r²SCAN run on HfRu2NiSi4 (Pm) finished: mean Ru-site bond distance (CN = 10) = 2.677 Å
GGA-PBEsol run on PtRu2NiSi4 (Pm) finished: mean Ru-site bond distance (CN = 10) = 2.612 Å
GGA-PBEsol run on Ge2Ni3RuSi2 (Pm) finished: mean Ru-site bond distance (CN = 10) = 2.592 Å